DFT results

1. α-cristobalite SiO₂(101) with a single-silanol density of 4.9 nm⁻², band of the Si-O stretch of O bonded to Hf and Si (mixed with the Hf-O stretch of O bonded to Hf and Si; one mode per cell) at the reacting site before the step Hf-O-H* + ZnEt2 → Hf-O-ZnEt* + C2H6 (earlier: HfCl4 binds at O-H and loses Cl as HCl, then H2O replaces the grafted group's Cl with OH, releasing HCl (three times)), 1.6 nm² surface cell: DFT (PBEsol) (remark: not checked against measurements) surface-normal component of the infrared intensity per cell 190 km/mol